Computed values

Within DFT (PBEsol), monoclinic Cu5Au2Pd4 [#12] (remark: without LO-TO splitting) is found to have a highest-frequency Γ mode without LO–TO splitting of 217 cm-1. BaVF6 [R-3] was studied in DFT (PBEsol) (remark: without LO-TO splitting), where its highest-frequency Γ mode without LO–TO splitting equals 598 cm-1. trigonal NiCo2Rh [#156] was studied in DFT (PBEsol) (remark: without LO-TO splitting), where its highest-frequency Γ mode without LO–TO splitting equals 304 cm-1. tetragonal RhY2Si2 [#127] was studied in PET-MAD-S 1.6 (machine-learned potential) (remark: without LO-TO splitting), where its highest-frequency Γ mode without LO–TO splitting equals 400 cm-1.